Calculations on the Mg$_{C}$–Mg$_{C}$ complex in diamond (carbon) with r²SCAN yield a metastable transition level above valence band (+1/0) of 0.86 eV, a metastable transition level above valence band (0/-1) of 1.69 eV and a metastable transition level above valence band (-1/-2) of -0.30 eV.
Calculations on interstitial C in zinc-blende GaAs (F-43m) (in the growth that favours it most) with r²SCAN with HSE06 band edges yield a formation energy with Fermi level in mid gap of 4.84 eV.